r²SCAN+rVV10 run on adsorbed Re cluster of size n = 6 on Ag(111), lowest heaped or upright form finished: minimum intra-cluster Re-Re bond length = 2.39 Å, d_min(Ag_surf) = 2.68 Å, cluster net charge from Bader analysis = 0.55 e, Σm_Hirshfeld over the cluster atoms (spin only) = 0.6 μB, E_adh (vs. isolated cluster at its as-adsorbed geometry, positive if bound) = 7.46 eV